Compound, Case, Functional, Remark, Electron Schottky barrier height with polarization pointing away from the interface [eV], Schottky barrier for electrons Φ_Bn (P toward the contact) [eV], p-type Schottky barrier with polarisation pointing away from the interface [eV], Depth of the valence-band maximum below the electrode Fermi level (P toward the interface) [eV]
"VN/o-ZrO₂/VN stack in short circuit ((001)-oriented Pca2_1 film, V-terminated (111) electrodes)", "8 cation monolayers, rocksalt VN epitaxially strained to the ferroelectric, atomically sharp interfaces, monodomain, P referenced to the Fm-3m fluorite phase", PBEsol on r2SCAN+rVV10 geometries, the same calculation in HSE06 missed its lab check; the electrode is strained by up to 5.0%, 0.99, 1.18, 2.87, 2.67
"short-circuited Pt/PbTiO₃/Pt heterostructure (tetragonal P4mm film, all layers (001)-oriented)", "17 cation planes thick, ending in TiO2, fcc Pt strained to fit the film, abrupt single-domain model, with Sn in place of all the outermost cations at its top interface, polarized toward the top interface", PBEsol with a finer k-mesh on r2SCAN+rVV10 geometries, "the same calculation in HSE06 missed its lab check; carriers spilled into the film in r2SCAN+rVV10, so barriers and fields reflect a pinned band edge, not the interface", 1.00, 2.05, 0.74, -0.31
a shorted capacitor of wurtzite Al0.67Sc0.33N (0001) between Pd(111) electrodes, "8 cation planes thick, ordered alloy with zigzag chains of the rarer cation, fcc Pd strained to fit the film, abrupt single-domain model", LDA on r2SCAN+rVV10 geometries, the same calculation in HSE06 missed its lab check, 1.68, 1.43, 1.02, 1.26
orthorhombic (Pca2_1) Hf₀.₅Zr₀.₅O₂(111) ferroelectric capacitor with Ru(0001) electrodes at zero bias, "6 cation planes thick, ordered alloy, hcp Ru strained to fit the film, abrupt single-domain model, polarization counted from cubic fluorite, with 1/2 O removed and 1/2 F added for each outermost cation at its top interface, polarized toward the top interface", HSE06 band edges on the r2SCAN+rVV10 line-up, this method missed its lab check, 2.21, 2.31, 3.51, 3.41